First-principles data

At the SOGGA level, the (110) surface of Po (No. 221) (11.7 Å film) (remark: doubtful) shows a near-Fermi-level density of states (DOS, window half-width ≈ 0.2 eV) of 0.547 states/eV per atom.
At the r²SCAN level, the (001) surface of NaRuPb2O6 (No. 14) (12.1 Å film) shows a near-Fermi-level density of states (DOS, window half-width ≈ 0.2 eV) of 0.125 states/eV per atom, a spin polarisation near the Fermi level of -6.20 % and a largest atomic spin magnetic moment of 1.197 Bohr magnetons.
At the HSE03+SOC level, the (010) surface of Ag3SeF2 (No. 71) (5.2 Å film) shows a near-Fermi-level density of states (DOS, window half-width ≈ 0.2 eV) of 0.198 states/eV per atom.
At the r²SCAN level, the (0001) surface of Sc4Rh2Ga (No. 166) (21.8 Å film) shows a near-Fermi-level density of states (DOS, window half-width ≈ 0.2 eV) of 0.532 states/eV per atom.
According to MGGAC, the (0001) surface of EuHg3 (P63/mmc) (5.0 Å film) (remark: not the ground state) has a near-Fermi-level density of states (DOS, window half-width ≈ 0.2 eV) of 0.824 states/eV per atom and a largest atomic spin magnetic moment of 6.654 Bohr magnetons.
According to HSE12s, the (100) surface of Co3PtPd2 (No. 12) (10.9 Å film) has a near-Fermi-level density of states (DOS, window half-width ≈ 0.2 eV) of 0.337 states/eV per atom, a spin polarisation near the Fermi level of -23.14 % and a largest atomic spin magnetic moment of 2.593 Bohr magnetons.
At the r²SCAN+SOC level, the (001) surface of PdTeI (No. 131) (5.6 Å film) shows a near-Fermi-level density of states (DOS, window half-width ≈ 0.2 eV) of 0.667 states/eV per atom.
At the LDA level, the (100) surface of Zr2Pt2Ga (No. 15) (13.3 Å film) shows a near-Fermi-level density of states (DOS, window half-width ≈ 0.2 eV) of 0.781 states/eV per atom.